Calculations on W(110) slab, initially bare, with N surface coverage of 1.2 atoms per square nanometre (0.85 nm² surface cell) with r²SCAN+rVV10 (remark: from a provisional projection) yield a baseline mean ICOHP per surviving W–W back bond, prior to modification, surface W that goes on to bond 1 added N of -2.60 eV and a ⟨ICOHP⟩ of intact W–W backbonds, after modification, surface W with 1 added N of -2.28 eV.